Computed values

Y-Rh-In compound Y3Rh4In [R-3m, no. 166] | DFT (r2SCAN) | position of the reflectivity dip: 420 nm | reflectivity at the bottom of the spectral dip: 37 %
InSBr [P21/c] | r2SCAN+rVV10 | mean atomic volume: 27 Å³ per atom